Calculated properties

When Ga in place of one Al atom 2.1 Å below the Al/Co-terminated CoAl(110) surface is calculated with RPBE on rescaled rev-vdW-DF2 geometries (remark: the same calculation in rev-vdW-DF2 missed its lab check on pure metals; run without spin, though it may be magnetic), the substitution energy (Ga taken from gaseous GaH3 minus 3/2 H2, Al returned to solid Al) is -0.52 eV and the segregation energy (from the like site 4.1 Å deep, negative if this site is favored) is -0.04 eV.
We ran ωB97M-V with measured sublimation enthalpies and rev-vdW-DF2's formation energy of the solid on the reaction Co(iPr-dad)2(g) + 2 SiH4(g) → CoSi2(s) + 8/3 CH3CCH(g) + 2 CH3CN(g) + C2H4(g) + 2 HCN(g) + 26/3 H2(g) (iPr-dad: 1,4-diisopropyl-1,4-diazabutadiene) (remark: this method missed its lab check) and found that its reaction enthalpy at 298 K is 8.68 eV.